First-principles data

Within PBEsol, HgSb2SeSCl2 in Cm (-1% biaxial strain in the (100) plane) is found to have a ΔE vs. the undeformed cell of 0.813 meV/atom and a mean in-plane stress σ∥ (positive = tensile) of -0.372 GPa.
W2IrPtNi2 intermetallic in P4mm (on the lattice of W2CoPtNi2) was studied in r²SCAN, where its bulk modulus B equals 343 GPa.